Computed values

Formula; Symmetry; Theory; Remark; Result; lab value
LaYAuSi₃; No. 69; r²SCAN; -; calculated E_g^SOC 0.00 eV; -
W₇Mo; No. 229; r²SCAN; -; "electron occupation of the 5d subshell per tungsten atom 4.9; occupied W 5d band center relative to the Fermi level -3.22 eV; electron occupation of the 4d subshell per molybdenum atom 5.2; occupied Mo 4d band center relative to the Fermi level -3.16 eV"; -
ScMgRuCu; No. 216; r²SCAN; -; "average net Bader charge per Sc atom 1.49 e; average net Bader charge per Mg atom 1.56 e; average net Bader charge per Ru atom -1.99 e; average net Bader charge per Cu atom -1.06 e"; -
Ca₂Mg₁₂Au₇; No. 174; r²SCAN; metallic, and in good metals electrons carry most of the heat; "Pugh's ductility index (B/G) 3.30; P-wave velocity V_P 3.64 km/s; transverse speed of sound 1.69 km/s; Debye-averaged speed of sound 1.90 km/s; Θ_D 205 K; minimum lattice thermal conductivity 0.51 W/m-K"; -
Ca₄NiAu; No. 15; r²SCAN; -; "average net Bader charge per Ca atom 1.18 e; average net Bader charge per Ni atom -2.13 e; average net Bader charge per Au atom -2.60 e"; -
KSnAsS₅; No. 55; r2SCAN+rVV10; -; "stiffness coefficient c44 6.2 GPa; stiffness coefficient c55 2.5 GPa; stiffness coefficient c66 16.9 GPa"; -
MgVPd4; P4/mmm; r²SCAN; -; "size of the V NMR quadrupolar coupling C_Q 3.55 MHz; highest ν_NQR(V) 0.737 MHz"; -
As₄Se₂S₃; No. 15; HSE; -; "calculated direct band gap 1.56 eV; calculated E_g^SOC 1.37 eV"; -
Rb₂TbNpO₆; No. 225; r²SCAN; -; average volume per atom 16.0 A^3/atom; -
SrAgF6; P-1; r²SCAN; -; "hole effective mass m_h* at 2° to the [111] axis 2.5 m_e; hole effective mass m_h* at 24° to the [101̄] axis 8.5 m_e; hole effective mass m_h* at 9° to the [011̄] axis 49 m_e"; -
HfCr₆Ga₆; No. 44; r²SCAN; -; net magnetization 0.00 μB/atom; -
RbCuAuBr6; P1; HSE; -; calculated band gap E_g 1.87 eV; -
La₂LuSbO₇; No. 74; r²SCAN; -; "electron occupation of the 5d subshell per lanthanum atom 1.1; centroid of the occupied La 5d PDOS (E_VBM = 0) -2.75 eV; electron occupation of the 4f subshell per lanthanum atom 0.2; centroid of the occupied La 4f PDOS (E_VBM = 0) -1.80 eV; electron occupation of the 5d subshell per lutetium atom 1.2; centroid of the occupied Lu 5d PDOS (E_VBM = 0) -2.62 eV"; -
Fe₂CoPt₃; No. 65; r²SCAN; -; net magnetization 1.59 μB/atom; -
Rb₃Ce₂CdS₆; No. 12; HSE; -; calculated band gap E_g 0.32 eV; -
NaCl₅; No. 8; r2SCAN+rVV10; -; ΔH_f -0.78 eV per atom; -
hematite (diiron trioxide); -; r2SCAN+U; -; "largest sphere-integrated spin magnetisation 3.89 μ_B; avg. spin splitting (VBM − 1 eV to VBM) 0.070 eV; mean spin-splitting energy over the first 1 eV of the unoccupied bands 0.018 eV; min E(other magnetic orders) − min E(altermagnetic orders) 70 meV per magnetic atom"; ordered moment = 5 μB (α, corundum, for Fe, approximate, neutron diffraction)
C₅H₁₆CrN₂O₄; No. 2; r2SCAN+rVV10; -; "avg. Bader vol. (N) 12.7 Å3; avg. Bader vol. (H) 4.7 Å3; avg. Bader vol. (Cr) 7.4 Å3; avg. Bader vol. (C) 8.0 Å3; avg. Bader vol. (O) 17.4 Å3"; -
Cu₃Sn(PO₄)₄; No. 6; r²SCAN; -; "electron effective mass for density of states calculations 6.1 m_e; effective density of states at the conduction band edge at 300 K 3.8e+20 cm^-3; energy separation to the next conduction band of the same spin 0.11 eV; hole effective mass m_p* 2.6 m_e; density of states effective mass of holes 4.7 m_e; valence band effective density of states N_v at 300 K 2.6e+20 cm^-3"; -
Ag₄AuTe₅; No. 87; r2SCAN+rVV10; -; "real part of the dielectric constant at a wavelength of 633 nm -8.3; ε″(633 nm) 3.5"; -
PdNbI6; C2/m; r2SCAN+rVV10; -; "electron effective mass for density of states calculations 1.7 m_e; effective density of states at the conduction band edge at 300 K 5.7e+19 cm^-3; energy separation to the next conduction band of the same spin 0.15 eV; hole effective mass m_p* 3.2 m_e; density of states effective mass of holes 5.7 m_e; valence band effective density of states N_v at 300 K 3.4e+20 cm^-3"; -
Ba2SrTaO6; P21/c; r²SCAN; -; "Ba 5d projected DOS at the Fermi level (states/eV per Ba atom) 0.052; Sr 4d projected DOS at the Fermi level (states/eV per Sr atom) 0.033; Ta 5d projected DOS at the Fermi level (states/eV per Ta atom) 0.010; O 2p projected DOS at the Fermi level (states/eV per O atom) 0.66"; -
Ba₆Cu₂Sn₇; No. 12; r²SCAN; -; "average net Bader charge per Ba atom 1.18 e; average net Bader charge per Cu atom -0.34 e; average net Bader charge per Sn atom -0.92 e"; -
SrIrAl₉; No. 194; r²SCAN; -; "average net Bader charge per Sr atom 1.34 e; average net Bader charge per Ir atom -5.42 e; average net Bader charge per Al atom 0.45 e"; -
SrGaNpO₆; No. 163; r²SCAN; -; electron eff. mass (ab plane) 46 m_e; -
LaAgSnSe3; Cmcm; r2SCAN+rVV10; -; "nearest-neighbour Ag–Se distance 2.62 Å; nearest-neighbour La–Se distance 3.01 Å; nearest-neighbour Sn–Se distance 3.06 Å"; -
Ca₃Pt₂; No. 164; r²SCAN; -; nearest-neighbour Ca–Pt distance 3.00 Å; -
Ti₄NiSi; No. 124; r²SCAN; -; "average net Bader charge per Ti atom 0.84 e; average net Bader charge per Ni atom -1.64 e; average net Bader charge per Si atom -1.72 e"; -
Rb3Cd2F7; I4/mmm; r²SCAN; -; "average net Bader charge per Rb atom 0.91 e; average net Bader charge per Cd atom 1.48 e; average net Bader charge per F atom -0.81 e"; -
La3YS6; R-3; HSE; -; calculated band gap E_g 3.72 eV; -
Mg2Zr2GaAl; P-6m2; r²SCAN; -; DOS at E_F 0.29 per eV per atom; -
Ni₁₃Ga₅; No. 12; r²SCAN; -; "Ni 3d projected DOS at the Fermi level (states/eV per Ni atom) 0.79; Ga 4s projected DOS at the Fermi level (states/eV per Ga atom) 0.053; Ga 4p projected DOS at the Fermi level (states/eV per Ga atom) 0.13"; -